* YCuSi (P-6m2), (11-20) surface, 16.3 Å film: GGA-PBEsol electron work function 3.90 eV
* NiPt<sub>5</sub>GeSi<sub>2</sub> (I-4m2), (100)-oriented surface, d<sub>slab</sub> = 7.8 Å: GGA-PBEsol electron work function 5.05 eV
* AlRh<sub>4</sub> (I4/m), (110)-oriented surface, d<sub>slab</sub> = 12.6 Å: GGA-PBEsol electron work function 4.86 eV
* In<sub>2</sub>Hf (I4<sub>1</sub>/amd), (001)-oriented surface, d<sub>slab</sub> = 20.1 Å: r²SCAN+SOC electron work function 3.90 eV